formula	case	method	remark	F 1s binding energy (referenced to the vacuum level of the adsorbate-free surface, calibrated to one measured line) [eV]
hydroxyl-covered monoclinic HfO2(-111) with OH densities of 2.3 nm⁻² (terminal) and 2.3 nm⁻² (bridging)	F atom (bonded to Ti, and to Hf of the surface; one of 2 alike) of intact adsorbed TiF4, surface coverage 0.76 nm⁻²	r2SCAN ΔSCF on r2SCAN+rVV10 geometries	its lab check passed, but had no case like this	690.46